DFT results

USb in #225, (001) surface, film thickness 18.3 Å; DFT (PBEsol); net magnetization: 1.35 μB per atom
θ-TaN, B_N center, 1 in every 18 substituted; r2SCAN meta-GGA; substitution energy: 3.29 eV
LaAsS in #62, (010) surface, film thickness 9.8 Å; TASK (remark: doubtful); work function φ: 3.79 eV
Ti2Fe in #139, (001) surface, film thickness 9.4 Å; DFT (PBEsol); N(E) within ~0.2 eV of E_F: 1.163 states/eV per atom; spin polarization around the Fermi energy: -11.94 %; maximum spin magnetic moment on a single atom: 0.414 Bohr magnetons
Sr2Ca3IrPd in P-1; PET-MAD-S 1.6 (machine-learned potential); bulk modulus B: 28 GPa
TiRuCoGe in #216, (110) surface, film thickness 8.4 Å; WC (remark: doubtful: it includes the strain energy of another functional's geometry); E_surf: 1.82 J/m²
Fr3K2AgSb2 in #166; PET-MAD-S 1.6 (machine-learned potential); volume: 42.3 Å^3/atom
CoCuAl in #11, (100) surface, film thickness 15.4 Å; HSE06 hybrid DFT; net magnetization: 0.60 μB per atom